Calculated properties

HSE06 gives Rb2UOCl5 (I4mm, tetragonal) a calculated smallest direct gap of 3.69 eV.

r2SCAN gives CuAu5Bi (P4/mmm, tetragonal) an ε′(633 nm) of -13 and an imaginary part of the dielectric function at 633 nm of 14.